Computed values

orthorhombic V$_{5}$CdC$_{2}$ (Immm) | PET-OMat-S (machine-learned potential) | formation energy from the elements -0.22 eV atom⁻¹
orthorhombic Rh$_{3}$CuAl$_{4}$ (Pmmm) | PET-OMat-S (machine-learned potential) | formation energy from the elements -0.85 eV atom⁻¹
InAlBP3 (Imm2) | DFT (PBEsol) | formation energy from the elements -0.13 eV atom⁻¹
hexagonal KS (P-62m) | DFT (PBEsol) | formation energy from the elements -0.95 eV atom⁻¹ [experiment: formation enthalpy -432.2 kJ/mol for K2S2 (298 K)]
trigonal Ti$_{3}$Hf$_{3}$C$_{4}$ (P3m1) | r2SCAN meta-GGA | formation energy from the elements -0.85 eV atom⁻¹
orthorhombic PdAu$_{4}$ (Immm) | MS0 (remark: doubtful: it includes the strain energy of another functional's geometry) | formation energy from the elements -0.05 eV atom⁻¹
hexagonal RuAl$_{3}$ (P6$_{3}$/mmc) | HSE06 hybrid DFT | formation energy from the elements -0.67 eV atom⁻¹
Fe7InAl4 (P-3m1) | DFT (PBEsol) | formation energy from the elements -0.13 eV atom⁻¹
tetragonal Ba$_{2}$MgF$_{6}$ (I4/mmm) | r²SCAN+D3(BJ) (remark: doubtful: it includes the strain energy of another functional's geometry) | formation energy from the elements -4.08 eV atom⁻¹
rhombohedral Pb$_{4}$ZnS$_{4}$Se (R3m) | DFT-LDA (remark: doubtful: it includes the strain energy of another functional's geometry) | formation energy from the elements -0.65 eV atom⁻¹
rhombohedral MgSc$_{4}$Ag$_{2}$Zn (R-3m) | PET-OMat-S (machine-learned potential) | formation energy from the elements -0.24 eV atom⁻¹
Si5CSn4 (R3m) | LAK (remark: doubtful: it includes the strain energy of another functional's geometry) | formation energy from the elements 0.43 eV atom⁻¹
orthorhombic MgCrCo$_{2}$B$_{4}$ (Pmmm) | SevenNet-0 (machine-learned potential) | formation energy from the elements -0.49 eV atom⁻¹
orthorhombic SnSb$_{2}$Se$_{2}$Te$_{2}$ (Imm2) | GAM (remark: doubtful: it includes the strain energy of another functional's geometry) | formation energy from the elements -0.01 eV atom⁻¹
orthorhombic SnS (Pmn2$_{1}$) | optB88-vdW | formation energy from the elements -0.68 eV atom⁻¹ [experiment: SnS (Pnma): formation enthalpy -0.52 eV/atom (298 K)]
rhombohedral P$_{3}$Se$_{4}$ (R-3m) | r²SCAN+rVV10 | formation energy from the elements 0.19 eV atom⁻¹